crystal & system & theory & solute-to-nearest-Ru distance for the W solute [angstrom] & solute-to-nearest-Al distance for the W solute [angstrom] & q_Bader of the W solute [e] & Voronoi cell volume of the W solute [Å³] \\
\hline
W substituting for Ru at the Σ5 (210)[001] symmetric tilt grain boundary in CsCl-type RuAl & most stable site, one solute atom per 1.19 nm² & DFT-r2SCAN & 2.49 & 2.59 & 0.46 & 15.0 \\